Calculated properties

| formula | symmetry | case | functional | remark | in-plane migration barrier, (010) plane [eV] | upper bound on the 3D migration barrier [eV] | energy of the highest solute–vacancy exchange transition state above the lowest-energy solute–vacancy pair [eV] |
|---|---|---|---|---|---|---|---|
| orthorhombic TiSi2 | Cmcm, #63 | Ge diffusion via vacancies, substituting for Si, with an Si vacancy partner, cell setting a < c < b | r2SCAN | not checked against measurements; activation energies built on it missed their lab check | 1.12 | 2.08 | 0.91 |